- low-density a-InGaZnO₄ model with ρ = 5.53 g·cm⁻³, O atom (bonded to 1 In and 2 Ga; 3.58 Å from the defect) at interstitial H (charge -1; as a hydroxyl; nearest metals In at 2.5 Å, In at 2.7 Å, Zn at 2.7 Å, In at 2.7 Å and In at 2.9 Å): HSE06 on r2SCAN geometries (remark: such values missed their lab check; a learned potential made the glass; metals trap two of the electrons, and in HSE06 such forms are almost never as stable as charge +1; includes a lasting rearrangement of the glass) NQCC C_Q for ¹⁷O 5.59 MHz